C on O's site with added F near the interface of amorphous Al2O3 on amorphous InGaZnO4, 1.2 Å into the amorphous InGaZnO4 from interface 1 by HISS (remark: one site in one model; includes a wider rearrangement of the stack; a nearby site is lower; a lower state of another sort isn't counted; not checked against measurements) → ΔE of the passivation reaction with F₂ molecules as reference, EF = midgap of a-InGaZnO₄ (ΔE < 0 exothermic) -1.90 eV, energy change on passivation from HF, evolving 1/2 H₂, with the Fermi level at midgap of amorphous InGaZnO₄ (exothermic < 0) 1.14 eV